{"formula": "the aqueous oxidation of the Si-H bond of Si(OSiH3)(SiH3)2-H (a cluster model of silicon's native oxide) by H2O2 with HCl", "case": "3 further explicit waters, etchant at 1 mol/L, its parts already together, multistep oxidation", "xc": "ωB97M-V/C-PCM//B3LYP-D4", "remark": "this method missed its lab check; the change with temperature is unreliable", "base-10 logarithm of the per-bond Eyring rate in s⁻¹ at 80 °C and a pre-associated etchant concentration of 1 mol L⁻¹": -6.6}
{"formula": "aqueous cleavage of the Ga-O bond of Ga(OH)2(H2O)-OIn(OH)2(H2O) (a cluster model of an oxide of In, Ga, Zn or Sn, such as IGZO or ITO) by HF2⁻", "case": "plus 3 explicit H2O, etchant conc. 1 M, route beginning with attachment of the incoming group to the metal", "xc": "PBE0-D3(BJ)/SMD//B3LYP-D4", "remark": "this method missed its lab check; the change with temperature is unreliable; rough, as its top isn't a saddle; the metal has fewer neighbors than in many solids, so may react far more easily than its film; the metal may hold too few waters; ωB97M-V's barriers on metals are below measured ones; forms with a further bridge, which can be much lower, were left out", "log10 of the Eyring rate constant per bond (s⁻¹) at 80 °C and 1 M etchant": 9.4}